Calculations on Cd3SSeTe [P3m1] with PBEsol+D3(BJ)+SOC yield a computed energy band gap of 0.00 eV.